First-principles data

At the rev-vdW-DF2 with spin-orbit coupling level, a bilayer of GaSe-type GaInS2 (S-In-Ga-S from the bottom) on HfSe2 in AbC AbbA stacking (sites lettered from the bottom, anions in capitals, strained to a common lattice) (remark: not checked against measurements) shows a calculated bandgap of 0.3 eV.
According to PBEsol, planar-constrained hexagonal h-GaN with 8.33% of the cations replaced by Mg and 8.33% by Hf (clamped to the wurtzite phase's (0001) plane at -2% biaxial strain, one quasi-random Ga40Mg4Hf4N48 cell) (remark: the same calculation in HSE06 missed its lab check) has a calculated bandgap (counting any defect levels) of 1.7 eV.
At the HSE06 on r²SCAN+rVV10 geometries level, perovskite BaTiO₃ with 1 Bi and 1 Na both substituting for Ba per 8 formula units (lowest arrangement found, stress-free, space group Cm) (remark: not checked against measurements; functionals give different space groups) shows a calculated bandgap of 3.4 eV.
At the r²SCAN level, La,Ta co-doped antipolar orthorhombic Pbca Hf₀.₅Zr₀.₅O₂ with 6.25% La and 6.25% Ta on the cation sites (clamped to the polar phase's (001) plane at +2% biaxial strain, in its own lowest orientation, one quasi-random Hf14Zr14La2Ta2O64 cell) (remark: not checked against measurements) shows a calculated bandgap (counting any defect levels) of 3.9 eV.
At the DD-PBE0 on r²SCAN+rVV10 geometries level, BaTiO₃ in the perovskite structure with 1 H_i and 1 Ti-site Al per 8 f.u. (lowest arrangement found, stress-free, space group P1) (remark: not checked against measurements) shows a calculated bandgap of 3.6 eV.
At the HSE06 on r²SCAN+rVV10 geometries level, antipolar orthorhombic (Pbca) Hf0.5Zr0.5O2 with Y on 3.12% of the cation sites and P on 3.12% of the cation sites (stress-free, one quasi-random Hf15Zr15YPO64 cell) (remark: not checked against measurements) shows a calculated bandgap (counting any defect levels) of 5.4 eV.
At the LDA level, rock salt ZnO with Se on 2.08% of the anion sites (stress-free, Zn48O47Se cell) (remark: the same calculation in HSE06 missed its lab check) shows a calculated bandgap (counting any defect levels) of 0.8 eV.
At the HSE06 level, monoclinic (P21/c) HfO2 with La on 3.12% of the cation sites and V on 3.12% of the cation sites (stress-free, one quasi-random Hf30LaVO64 cell) (remark: not checked against measurements) shows a calculated bandgap (counting any defect levels) of 3.3 eV.